A complex of a substitutional carbon atom and interstitial fluorine (C_Si–Fᵢ) in diamond cubic elemental silicon [Fd3̄m, no. 227] (charge 0, spin 1/2, about Cs symmetry, nucleus: Si with 4 Si at 2.35 to 2.39 Å, 5.14 Å from the atom with the most spin) was studied in r²SCAN on HSE06 geometries (remark: this charge is never the stable one; probably depends on the cell's size; the isotropic part lacks core polarization), where its isotropic HFCC of ²⁹Si equals -48.4 MHz and its anisotropic part b of the silicon-29 hyperfine interaction (where A∥ = a + 2b) equals -1.77 MHz. B on Si's site next to interstitial O in 4H-SiC [P63mc] (4H polytype, charge 0, spin 1/2, on the hexagonal site of Si, about C1 symmetry, nucleus: Si with 4 C at 1.86 to 1.91 Å, 1.86 Å from the atom with the most spin) was studied in r²SCAN on HSE06 geometries (remark: the isotropic part lacks core polarization), where its isotropic HFCC of ²⁹Si equals 24.3 MHz and its anisotropic part b of the silicon-29 hyperfine interaction (where A∥ = a + 2b) equals 0.85 MHz. Carbon substituting for silicon (C_Si) in β-trisilicon tetranitride (charge -3, spin 1/2, about C1 symmetry, nucleus: Si with 4 N at 1.71 to 2.13 Å and 1 C at 1.94 Å, 1.94 Å from the atom with the most spin) was studied in PBEsol on HSE06 geometries (remark: this charge is never the stable one; the isotropic part lacks core polarization), where its isotropic HFCC of ²⁹Si equals 21.0 MHz and its anisotropic part b of the silicon-29 hyperfine interaction (where A∥ = a + 2b) equals 1.06 MHz.